Computed values

SrNdGaO4 (No. 63) was studied in HSE06 (remark: 4f levels left out), where its theoretical least direct gap equals 4.83 eV and its theoretical band gap with spin-orbit coupling equals 4.82 eV.

Within HSE06, Cs(OF2)(PF6) (No. 2) is found to have a theoretical least direct gap of 6.12 eV.

LaBiOSe2 (R-3m) was studied in HSE06, where its theoretical least direct gap equals 1.69 eV and its theoretical band gap with spin-orbit coupling equals 0.88 eV.

Within HSE06, ZnGeF6 (Fm-3m) is found to have a theoretical least direct gap of 6.90 eV and a theoretical band gap with spin-orbit coupling of 6.89 eV.